Ru(0001) with 1 ML of H in fcc hollow sites, reaction BuSH → SBu* + H* (by S-H scission; BuSH = butanethiol), 1.01 nm² cell, gas at 10 Pa / transition-state theory on r²SCAN+rVV10 (remark: this method missed its lab check on sticking probabilities) / Arrhenius activation energy E_a with the adsorbed state as initial state, T = 250 °C 0.86 eV / log10(ν / s⁻¹) of the reaction out of the adsorbed state at 250 °C 12.0 / log10 of the forward rate constant from the adsorbed state (s⁻¹) at 250 °C 3.7 / lg(k_rev/s⁻¹), T = 250 °C 11.6 / log10 of the reaction probability at 250 °C -7.9
the reaction SiCl3N(C(CH3)(NCH3))(CH3)* → Me-amd* + SiCl3* on Ni-terminated δ-Ni2Si(100) (axes b < a < c), Me-amd: N,N'-dimethylacetamidinate / harmonic transition-state theory on RPBE//rev-vdW-DF2 (remark: DFT didn't follow the whole path; further bonds break past the saddle) / log10 of the reverse rate constant in s⁻¹ at 300 °C, per site at unit coverages -4.0 / log₁₀ of the surface reaction probability per collision from the gas phase at 300 °C -15.5
Mo (110), bare, reaction Hf(NMe2)4 → Hf(NMe2)3* + NMe2* (Hf(NMe2)4 = tetrakis(dimethylamido)hafnium) at a full inhibitor layer of butylphosphonic acid (bound by BuPO3H2 → PC4H10O3* + ½ H2; 5.9 per nm²), 1.54 nm² cell, gas at 10 Pa / transition-state theory on optB88-vdW//r²SCAN+rVV10 (remark: not checked against measurements; a structure isn't fully relaxed; a surface atom is drawn up, over an unknown barrier; an inhibitor lifts off the surface, over an unknown barrier; from a constrained structure, not a true saddle; includes a rearrangement of the surface; its electronic state is in doubt; the final products' energy is unknown; the inhibitors move aside, over an unknown barrier; the top may be a constrained point on the way into the layer; with estimated vibrations) / log10 of the site-normalized net reaction rate in s⁻¹ at 150 °C, with competing channels neglected -70.0 / log10 of the site-normalized net reaction rate in s⁻¹ at 250 °C, with competing channels neglected -57.9 / log10 of the site-normalized net reaction rate in s⁻¹ at 350 °C, with competing channels neglected -49.5
gas-phase reaction cyclo[C(CH3)CH2CH2CH2CH] → MeCpH + H2, MeCpH: 1-methylcyclopentadiene / CCSD(T)//PBE0-D3(BJ) (remark: not checked against measurements) / heat of reaction, ΔH, at 298 K 103.4 kJ/mol
amorphous In-Zn oxide (In:Zn = 2:1), O atom (bonded to 4 In; 2.68 Å from the defect) at an O vacancy holding two H (charge 0; as two H on metals; the missing O was bonded to 4 In; nearest metals In at 2.1 Å, In at 2.2 Å, In at 2.7 Å, In at 3.0 Å and In at 3.5 Å) / DFT-r2SCAN (remark: such values missed their lab check; a learned potential made the glass; the structure isn't a minimum in HSE06) / electric quadrupole coupling constant C_Q of the O-17 nucleus -2.30 MHz / EFG asymmetry parameter η 0.16
W (110), bare, reaction AlMe2(OiPr) → AlMe(OiPr)* + Me* (AlMe2(OiPr) = isopropoxodimethylaluminium), 1.13 nm² cell / r²SCAN+rVV10 (remark: not checked against measurements) / reaction energy before product desorption, relative to the separated reactants, with the surface annealed -3.46 eV
free-standing (001) slab of monoclinic (P21/c) HfO2 with 6 cation layers, with 2 NH3 taken up on each face per 26 Å² cell / PBEsol on r²SCAN+rVV10 geometries (remark: not checked against measurements; sensitive to the arrangement of H) / absolute value of the vacuum-level discontinuity across the film 0.00 eV
NH2/NH-terminated amorphous Si3N4 (4.3 NH2/nm², 4.3 NH/nm²), reaction MeSO3H → O3SMe* + H* (by O-H scission, opening one of the surface's Si-N bonds; MeSO3H = methanesulfonic acid), 1.16 nm² cell / HSE06-D3(BJ)//r²SCAN+rVV10 (remark: r2SCAN+rVV10 missed its lab check on barriers; a higher saddle may lie on the way; its edge-sharing tetrahedra may be unusually reactive; one patch of a glass that a learned potential made; the slab has a lower form) / E_TS relative to the separated reactants -1.21 eV / largest local barrier along the path, from an on-path minimum 0.42 eV
4H-SiC slab with SiO2-covered polar surfaces, interstitial C (charge -1; spin moment 1 μB; 1.8 Å into the amorphous SiO2 from the interface at the C face (000-1) of 4H-SiC; nearest its centre are C at 0.0 Å, O at 1.4 Å and Si at 1.8 Å) in a stack / PBEsol on HSE06 geometries (remark: atoms' shifts narrowly missed their lab check; one small model of the interface) / initial-state contribution to the defect-induced O 1s binding-energy shift of an atom 1.4 Å from the defect's center -0.30 eV / initial-state contribution to the defect-induced Si 2p binding-energy shift of an atom 1.8 Å from the defect's center -1.26 eV / initial-state contribution to the defect-induced Si 2p binding-energy shift of an atom 1.9 Å from the defect's center -1.02 eV / initial-state contribution to the defect-induced Si 2p binding-energy shift of an atom 2.4 Å from the defect's center -0.97 eV / initial-state ΔBE(O 1s) due to the defect (single atom, lower ΔBE of 2 site types 2.5 Å from defect center) -1.49 eV / initial-state O 1s core-level shift (CLS) in binding energy due to the defect for a single atom at 2.5 Å from its centre (higher in value of 2 inequivalent sites there) -1.29 eV
amorphous mixed oxide of indium, gallium and zinc in the atomic proportions 2:1:2, metal with the most spin at interstitial H (charge 0; with a neutral H atom or a hole on O) / LAK on r²SCAN geometries (remark: a learned potential made the glass; the isotropic part lacks core polarization; such forms are almost never the stable ones; most sites ionize in HSE06) / isotropic ⁶⁷Zn hyperfine coupling (mean over 6 sites where that is Zn) -33.0 MHz / isotropic ⁶⁷Zn hyperfine coupling (lowest of 6 sites where that is Zn) -56.0 MHz / isotropic ⁶⁷Zn hyperfine coupling (highest of 6 sites where that is Zn) -12.0 MHz / scatter (1σ) of the isotropic ⁶⁷Zn hyperfine coupling (over 6 sites where that is Zn) 23 MHz
amorphous mixed oxide of indium, gallium and zinc in the atomic proportions 3:1:2, In atom (neighbours O at 2.09, 2.11, 2.12, 2.15 and 2.20 Å; nearest metal Zn at 3.01 Å; 2.45 Å from the defect) at an O vacancy (charge +2; the missing O was bonded to 2 In and 1 Ga; nearest metals In at 2.2 Å, In at 2.5 Å, Ga at 3.0 Å, Ga at 3.1 Å and In at 3.3 Å) / HSE06 on r²SCAN geometries (remark: such values missed their lab check, which had only other elements; a learned potential made the glass; includes a lasting rearrangement of the glass) / quadrupole coupling constant C_Q of ¹¹⁵In 301 MHz / EFG asymmetry parameter η 0.74
gas-phase WOCl4···AlH(CH3)2 adduct formed prior to ligand exchange to WH(O)Cl3 and Al(CH3)2Cl, singlet / ωB97X-D3(BJ) / S_rel (298 K, 1 bar, separated reactants as zero) -168.2 J/(mol K) / length of the extra tungsten-aluminum bond connecting the two reaction partners 2.84 angstrom / W-Al Mayer bond order (extra bond between the reactants) 0.20 / length of the extra oxygen-aluminum bond connecting the two reaction partners 1.87 angstrom / O-Al Mayer bond order (extra bond between the reactants) 0.60 / sum of Hirshfeld atomic charges Σq over the fragment from reactant 1 -0.08 e
Sn-doped β-Ga2O3 (C2/m, 8.33% of Ga sites substituted, 3.2×10²¹ cm⁻³), periodic array of neutral dopants, site beside 6 O, at the undoped r2SCAN lattice, site symmetry m, no spin-orbit coupling / DFT-r2SCAN (remark: the same calculation in HSE06 missed its lab check) / theoretical doping-induced band gap change between the host-like band edges -0.151 eV
HF2⁻-induced rupture of the Si–C bond of SiF3-CH2SiH3 (a molecular model of SiC or SiCO) in aqueous media, 3 further explicit waters, etchant at 1 mol/L, associative path / ωB97M-V/SMD//B3LYP-D4 (remark: this method missed its lab check) / activation free energy at 25 °C (largest rise from the reactants or any earlier minimum) 102.5 kJ/mol / log₁₀(k_TST/s⁻¹) per bond (25 °C, [etchant] = 1 M) -5.2 / log k_2 (Eyring, per bond, k_2 in M⁻¹ s⁻¹, 25 °C, infinite dilution) -5.2
Si-terminated CrB-type CaSi(110) with a flat, clean surface, cut with its top layer 0.57 Å above the next (Si) layer, primitive surface cell / r²SCAN + Boltzmann transport (remark: this method missed its lab check on pure metals) / surface diffuseness 1 − p (0 = fully specular) 0.498 / resistivity increase due to surface scattering times film thickness, per surface, for thick films, averaged over the direction of current flow 32.92 μΩ cm nm / resistivity increase due to surface scattering times film thickness, per surface, for thick films carrying current along [001] 3.95 μΩ cm nm / resistivity increase due to surface scattering times film thickness, per surface, for thick films carrying current along [1-10] 61.90 μΩ cm nm / diffuse fraction (1 − p) for the unrelaxed atomic positions, 0 for mirror-like reflection 0.527 / Δρ·d per surface, thick-film limit, p = 0 66.09 μΩ cm nm
bare (111)-oriented copper surface, C atom (bonded to 2 H and 2 C) of intact adsorbed CpH, coverage 1.14 per nm² / r²SCAN+rVV10 / shortest C–H bond length 1.10 angstrom / length of the longest carbon–hydrogen bond 1.11 angstrom / internuclear distance of the carbon-carbon bond 1.51 angstrom / height along the surface normal, measured from the adsorbate-free slab's topmost heavy atom 2.6 angstrom